First-principles data

* a-Al2O3 between two TiN(001) contacts, model's only Ti atom bonded to five N in the electrode in a stack: PBEsol on r2SCAN geometries (remark: atoms' shifts narrowly missed their lab check; one small model of the interface; the stack has a lower, rebuilt form) initial-state Ti 2p CLS vs. the electrode-interior average 0.04 eV
* (0001) face of ruthenium with 25% of its hcp hollows filled by oxygen in a 2×2 superstructure, surface O atom (bonded to 3 Ru, and to Si of the adsorbate; 0.2 Å above the adsorbate-free surface's top heavy atom) beside intact adsorbed Si2Cl6, coverage = 0.99/nm2: r2SCAN on r2SCAN+rVV10 geometries (remark: at best metastable, as a reacted form is lower) net Bader charge of the oxygen atom in the ground state -1.22 e, Q_Bader of O (final state, incl. core-hole charge) -0.83 e
* lone Mo adatom on an octahedrally coordinated (1T) HfS2 monolayer, no chemical reaction with the support: r2SCAN+rVV10 (remark: this method missed its lab check) energy required to remove the adatom from the surface to vacuum as a free atom 3.08 eV
* Si nitride Si-N bond cleavage by F⁻ (SiH(OH)2-NHSiH3 cluster, water as solvent), microsolvated by 3 extra waters, 1 mol/L etchant, associative route: LC-ωPBE-D3(BJ)/SMD//B3LYP-D4 (remark: this method missed its lab check; in ωB97M-V/SMD it lies below a neighboring minimum, so is no barrier from that side) ΔG‡ for Si-N cleavage with H transfer via TS3 measured from the separated reactants at 25 °C 56.7 kJ mol⁻¹